First-principles data

## TiN(100) (clean surface), reaction Mo(cht)(CO)3 → C10H7MoO3* + H* (by C-H scission, on the surface's metal atoms; Mo(cht)(CO)3 = tricarbonyl(cycloheptatriene)molybdenum) at a full inhibitor layer of acetic acid (bound by AcOH → C2H3O2* + ½ H2; 5.6 per nm²), less one molecule per cell,, supercell area 1.78 nm², p_gas = 10 Pa
transition-state theory on r²SCAN+rVV10 results
remark: not checked against measurements; assumes that the H is carried off; with estimated vibrations
log₁₀ of the net reaction rate per surface site (s⁻¹) at 150 °C, side reactions ignored: -16.4
log₁₀ of the net reaction rate per surface site (s⁻¹) at 250 °C, side reactions ignored: -13.9
log₁₀ of the net reaction rate per surface site (s⁻¹) at 350 °C, side reactions ignored: -12.2

## amorphous Al2O3 film surface with an areal OH density of 7.2/nm², reaction O-[C3H9Si]* + MoCp2H2 → O-MoH(C5H5)2* + [C3H9Si]H (MoCp2H2 = bis(cyclopentadienyl)dihydridomolybdenum) at a full inhibitor layer of (dimethylamino)trimethylsilane (bound by SiMe3(NMe2) + H* → SiC3H9* + C2H7N; 2.7 per nm²), supercell area 1.11 nm², p_gas = 10 Pa
transition-state theory on ωB97M-V//r²SCAN+rVV10 results
remark: not checked against measurements; from a constrained structure, not a true saddle; one patch of a glass that a learned potential made; the slab has a lower form; with estimated vibrations
log₁₀ of the net reaction rate per surface site (s⁻¹) at 150 °C, side reactions ignored: -33.1
log₁₀ of the net reaction rate per surface site (s⁻¹) at 250 °C, side reactions ignored: -26.9
log₁₀ of the net reaction rate per surface site (s⁻¹) at 350 °C, side reactions ignored: -22.7

## clean (110) facet of Mo, reaction [C4H9S]* + SiH3(NiPr2) → NiPr2* + [C4H9S]SiH3 (SiH3(NiPr2) = (diisopropylamino)silane) at a full inhibitor layer of butanethiol (bound by BuSH → C4H9S* + ½ H2; 5.9 per nm²), less one molecule per cell,, supercell area 1.54 nm², p_gas = 10 Pa
transition-state theory on r²SCAN+rVV10 results
remark: not checked against measurements; from a constrained structure, not a true saddle; the final products' energy is unknown; with estimated vibrations
log₁₀ of the net reaction rate per surface site (s⁻¹) at 150 °C, side reactions ignored: -43.7
log₁₀ of the net reaction rate per surface site (s⁻¹) at 250 °C, side reactions ignored: -35.6
log₁₀ of the net reaction rate per surface site (s⁻¹) at 350 °C, side reactions ignored: -30.2

## a-Si3N4 with an areal density of 4.3 per nm² for NH2 and 4.3 per nm² for NH, reaction [C4H10O3Si]H* + Hf(NMe2)4 → [C4H10O3Si]Hf(NMe2)3* + HNMe2 (Hf(NMe2)4 = tetrakis(dimethylamido)hafnium) at a full inhibitor layer of butyltrihydroxysilane (bound by Si(nBu)(OH)3 + NH2* → SiC4H11O3* + NH3; 3.4 per nm²), supercell area 1.16 nm², p_gas = 10 Pa
transition-state theory on HSE06-D3(BJ)//r²SCAN+rVV10 results
remark: not checked against measurements; its edge-sharing tetrahedra may be unusually reactive; one patch of a glass that a learned potential made; the slab has a lower form; with estimated vibrations
log₁₀ of the net reaction rate per surface site (s⁻¹) at 150 °C, side reactions ignored: -6.6
log₁₀ of the net reaction rate per surface site (s⁻¹) at 250 °C, side reactions ignored: -6.7
log₁₀ of the net reaction rate per surface site (s⁻¹) at 350 °C, side reactions ignored: -6.7

## amorphous SiO2 film surface with an areal OH density of 4.1/nm², reaction O-H* + Ru(EtCp)(dmpd) → O-Ru(EtCp)* + Hdmpd (Ru(EtCp)(dmpd) = (2,4-dimethylpentadienyl)(ethylcyclopentadienyl)ruthenium) at a full inhibitor layer of trimethoxy(propyl)silane (bound by Si(nPr)(OMe)3 + H* → SiC5H13O2* + CH4O; 2.8 per nm²), less one molecule per cell,, supercell area 1.45 nm², p_gas = 10 Pa
transition-state theory on optB88-vdW//r²SCAN+rVV10 results
remark: not checked against measurements; one patch of a glass that a learned potential made; the slab has a lower form; with estimated vibrations
log₁₀ of the net reaction rate per surface site (s⁻¹) at 150 °C, side reactions ignored: -9.3
log₁₀ of the net reaction rate per surface site (s⁻¹) at 250 °C, side reactions ignored: -6.6
log₁₀ of the net reaction rate per surface site (s⁻¹) at 350 °C, side reactions ignored: -4.7

## hydroxylated m-ZrO2(-111), bridging OH coverage 4.5 nm⁻², reaction [C4H10O3P]H* + Ru(EtCp)2 → [C4H10O3P]Ru(EtCp)* + EtCpH (Ru(EtCp)2 = bis(ethylcyclopentadienyl)ruthenium) at a full inhibitor layer of butylphosphonic acid (bound by BuPO3H2 + OH* → PC4H10O3* + H2O; 4.5 per nm²), supercell area 1.33 nm², p_gas = 10 Pa
transition-state theory on HSE06-D3(BJ)//r²SCAN+rVV10 results
remark: not checked against measurements; the reference layer relaxed to a lower form; with estimated vibrations
log₁₀ of the net reaction rate per surface site (s⁻¹) at 150 °C, side reactions ignored: -31.7
log₁₀ of the net reaction rate per surface site (s⁻¹) at 250 °C, side reactions ignored: -26.0
log₁₀ of the net reaction rate per surface site (s⁻¹) at 350 °C, side reactions ignored: -22.1

## amorphous TiO2 film surface with an areal OH density of 4.1/nm², reaction O-[C4H12NSi]* + Ru(EtCp)2 → O-Ru(EtCp)* + [C4H12NSi]EtCp* (Ru(EtCp)2 = bis(ethylcyclopentadienyl)ruthenium) at a full inhibitor layer of bis(dimethylamino)dimethylsilane (bound by SiMe2(NMe2)2 + H* → SiC4H12N* + C2H7N; 2.0 per nm²), supercell area 1.46 nm², p_gas = 10 Pa
transition-state theory on optB88-vdW//r²SCAN+rVV10 results
remark: not checked against measurements; one patch of a glass that a learned potential made; the product can fall back, so it assumes a further step that takes 1 s; with estimated vibrations
log₁₀ of the net reaction rate per surface site (s⁻¹) at 150 °C, side reactions ignored: -30.4
log₁₀ of the net reaction rate per surface site (s⁻¹) at 250 °C, side reactions ignored: -27.4
log₁₀ of the net reaction rate per surface site (s⁻¹) at 350 °C, side reactions ignored: -25.4

## clean (110) facet of W, reaction MoO2Cl2 → MoOCl2* + O* at a full inhibitor layer of butanethiol (bound by BuSH → C4H9* + S* + ½ H2; 2.7 per nm²), supercell area 1.48 nm², p_gas = 10 Pa
transition-state theory on optB88-vdW//r²SCAN+rVV10 results
remark: not checked against measurements; from a constrained structure, not a true saddle; the adsorbed precursor is ionized, so this holds only at about one per cell; the inhibitors move aside, over an unknown barrier; with estimated vibrations
log₁₀ of the net reaction rate per surface site (s⁻¹) at 250 °C, side reactions ignored: 4.2
log₁₀ of the net reaction rate per surface site (s⁻¹) at 400 °C, side reactions ignored: 4.2
log₁₀ of the net reaction rate per surface site (s⁻¹) at 550 °C, side reactions ignored: 3.4